HSE06 gives YAg3Cl6 [R3] a theoretical band gap of 4.06 eV.
HSE06 gives stannite ZnCu₂GeTe₄ a theoretical band gap of 0.38 eV.
r2SCAN gives SnNb₂Ti₂ [R-3m] an E_f of -0.17 eV atom⁻¹.
r2SCAN predicts that Nb₂NiN₂ [I4/mmm] has a G of 140 GPa and an E of 362 GPa.
HSE06 gives SiClF₃ [Cmc2₁] a theoretical band gap of 8.02 eV.
an optimally tuned hybrid (PBE-based, with a spin-orbit correction) predicts that LaCO [C2/m] has a theoretical direct–fundamental bandgap difference (optimally tuned hybrid functional) of 0.00 eV.
r2SCAN gives TiBeBaO₄ [Cm] a theoretical band gap of 4.84 eV.
r²SCANh predicts that PdBiO₂Br [I4mm] has an average volume per atom of 18.6 Å³/atom.
HSE06 predicts that Rb₂O₂ [P4₂/mnm] has a theoretical band gap of 2.40 eV.
PBE predicts that AlAsO₄ [F-43m] has a theoretical band gap of 3.85 eV.
r2SCAN gives Ni₃V₂Ta₄Si₃ [Amm2] an average volume per atom of 13.5 Å³/atom.
HSE06 gives Ga₃ZnLu₃Si₂O₁₄ [P321] an E_f of -2.68 eV atom⁻¹.
PBE gives Hf2GeO6 [C2/c] a crystallographic density D_x of 8.76 g/cm^3, an E_compound − E_competing phases of 76 meV/atom and an E_coh per atom of 6.69 eV atom⁻¹.
PBEsol predicts that EuSeO₃ [P-1] has a f → unoccupied band transition energy within Hubbard-I of 2.5 eV.
r2SCAN predicts that SnPbEuLi₅ [P4/mmm] has a bulk modulus of 31 GPa.
DD-r²SCANH with spin-orbit coupling predicts that otavite (CdCO₃) has a DD-r²SCANH direct–fundamental gap difference E_g,dir − E_g of 0.84 eV.